Simulation summary

CrB-type yttrium monosilicide (Cmcm, #63) by r2SCAN -> compliance coefficient S11 (0 K) 7.32 1/TPa, compliance coefficient S22 (0 K) 5.28 1/TPa, compliance coefficient S33 (0 K) 6.36 1/TPa, compliance coefficient S12 (0 K) -1.26 1/TPa, compliance coefficient S13 (0 K) -2.46 1/TPa, compliance coefficient S23 (0 K) -0.28 1/TPa
MnAl2Te4 (I-42m, #121) by r²SCAN+rVV10 -> sum of the 0 K compliance matrix elements S11 and S12 15.4 1/TPa, compliance coefficient S13 (0 K) -7.88 1/TPa, compliance coefficient S33 (0 K) 30.1 1/TPa
post-perovskite calcium iridate by r2SCAN -> compliance coefficient S11 (0 K) 2.75 1/TPa, compliance coefficient S22 (0 K) 5.75 1/TPa, compliance coefficient S33 (0 K) 3.49 1/TPa, compliance coefficient S12 (0 K) -1.05 1/TPa, compliance coefficient S13 (0 K) -0.19 1/TPa, compliance coefficient S23 (0 K) -1.84 1/TPa
In6IrO12 (R-3) by r2SCAN -> sum of the 0 K compliance matrix elements S11 and S12 3.86 1/TPa, compliance coefficient S13 (0 K) -1.80 1/TPa, compliance coefficient S33 (0 K) 5.50 1/TPa
Al5C3N (P6_3mc, #186) by r2SCAN -> sum of the 0 K compliance matrix elements S11 and S12 2.26 1/TPa, compliance coefficient S13 (0 K) -0.35 1/TPa, compliance coefficient S33 (0 K) 2.71 1/TPa
Zr4N (Cmce, #64) by r2SCAN -> compliance coefficient S11 (0 K) 5.21 1/TPa, compliance coefficient S22 (0 K) 5.13 1/TPa, compliance coefficient S33 (0 K) 6.37 1/TPa, compliance coefficient S12 (0 K) -0.94 1/TPa, compliance coefficient S13 (0 K) -2.17 1/TPa, compliance coefficient S23 (0 K) -0.92 1/TPa
cobalt chromate (CoCrO4) (Cmcm, #63) by r²SCAN+U -> compliance coefficient S11 (0 K) 6.12 1/TPa, compliance coefficient S22 (0 K) 9.91 1/TPa, compliance coefficient S33 (0 K) 12.0 1/TPa, compliance coefficient S12 (0 K) -2.14 1/TPa, compliance coefficient S13 (0 K) -3.00 1/TPa, compliance coefficient S23 (0 K) -1.87 1/TPa
Ba4Sn3O10 (I4/mmm, #139) by r2SCAN -> sum of the 0 K compliance matrix elements S11 and S12 3.84 1/TPa, compliance coefficient S13 (0 K) -1.31 1/TPa, compliance coefficient S33 (0 K) 5.28 1/TPa
ordered Mg0.5Cd0.5Te (R3m, #160) by r²SCAN+rVV10 -> sum of the 0 K compliance matrix elements S11 and S12 14.2 1/TPa, compliance coefficient S13 (0 K) -6.03 1/TPa, compliance coefficient S33 (0 K) 20.7 1/TPa
magnesium orthovanadate (Mg3V2O8) (Cmce, #64) by r2SCAN -> compliance coefficient S11 (0 K) 5.95 1/TPa, compliance coefficient S22 (0 K) 5.26 1/TPa, compliance coefficient S33 (0 K) 6.00 1/TPa, compliance coefficient S12 (0 K) -1.10 1/TPa, compliance coefficient S13 (0 K) -1.59 1/TPa, compliance coefficient S23 (0 K) -1.64 1/TPa
Zr5NiSb3 (P6_3/mcm, #193) by r2SCAN -> sum of the 0 K compliance matrix elements S11 and S12 3.63 1/TPa, compliance coefficient S13 (0 K) -1.00 1/TPa, compliance coefficient S33 (0 K) 4.99 1/TPa
Nb3B2 (P4/mbm, #127) by r2SCAN -> sum of the 0 K compliance matrix elements S11 and S12 1.87 1/TPa, compliance coefficient S13 (0 K) -0.53 1/TPa, compliance coefficient S33 (0 K) 2.55 1/TPa
ordered ZnTe0.5Se0.5 (I-42d, #122) by r²SCAN+rVV10 -> sum of the 0 K compliance matrix elements S11 and S12 13.7 1/TPa, compliance coefficient S13 (0 K) -7.95 1/TPa, compliance coefficient S33 (0 K) 21.5 1/TPa
hexagonal lanthanum oxysulfide by r2SCAN -> sum of the 0 K compliance matrix elements S11 and S12 5.53 1/TPa, compliance coefficient S13 (0 K) -2.36 1/TPa, compliance coefficient S33 (0 K) 8.17 1/TPa
manganese bismuth telluride (Bi2MnTe4) (R-3m, #166) by r²SCAN+rVV10 -> sum of the 0 K compliance matrix elements S11 and S12 13.6 1/TPa, compliance coefficient S13 (0 K) -7.08 1/TPa, compliance coefficient S33 (0 K) 34.8 1/TPa
La2Zn6Ge3 (P-62m, #189) by r2SCAN -> sum of the 0 K compliance matrix elements S11 and S12 5.68 1/TPa, compliance coefficient S13 (0 K) -1.68 1/TPa, compliance coefficient S33 (0 K) 7.83 1/TPa
LaIrIn5 (P4/mmm, #123) by r2SCAN -> sum of the 0 K compliance matrix elements S11 and S12 6.90 1/TPa, compliance coefficient S13 (0 K) -2.61 1/TPa, compliance coefficient S33 (0 K) 9.82 1/TPa
Ca5Si3 (I4/mcm) by r2SCAN -> sum of the 0 K compliance matrix elements S11 and S12 11.4 1/TPa, compliance coefficient S13 (0 K) -4.85 1/TPa, compliance coefficient S33 (0 K) 20.3 1/TPa
molybdenum sulfide selenide (MoSeS) (P-3m1, #164) by r²SCAN+rVV10 -> sum of the 0 K compliance matrix elements S11 and S12 4.06 1/TPa, compliance coefficient S13 (0 K) -1.50 1/TPa, compliance coefficient S33 (0 K) 27.9 1/TPa
argutite (germanium dioxide) by r2SCAN -> sum of the 0 K compliance matrix elements S11 and S12 2.60 1/TPa, compliance coefficient S13 (0 K) -0.79 1/TPa, compliance coefficient S33 (0 K) 2.23 1/TPa
ordered Ba0.5Sr0.5O (R-3m, #166) by r2SCAN -> sum of the 0 K compliance matrix elements S11 and S12 6.67 1/TPa, compliance coefficient S13 (0 K) -2.45 1/TPa, compliance coefficient S33 (0 K) 8.75 1/TPa
orthorhombic MnCoGe by r2SCAN -> compliance coefficient S11 (0 K) 8.37 1/TPa, compliance coefficient S22 (0 K) 7.56 1/TPa, compliance coefficient S33 (0 K) 7.11 1/TPa, compliance coefficient S12 (0 K) -1.19 1/TPa, compliance coefficient S13 (0 K) -2.76 1/TPa, compliance coefficient S23 (0 K) -3.84 1/TPa
tetragonal molybdenum monoboride by r2SCAN -> sum of the 0 K compliance matrix elements S11 and S12 1.58 1/TPa, compliance coefficient S13 (0 K) -0.53 1/TPa, compliance coefficient S33 (0 K) 2.13 1/TPa
hexagonal Mn3Sn (P63/mmc) by r2SCAN -> sum of the 0 K compliance matrix elements S11 and S12 6.26 1/TPa, compliance coefficient S13 (0 K) -1.44 1/TPa, compliance coefficient S33 (0 K) 6.69 1/TPa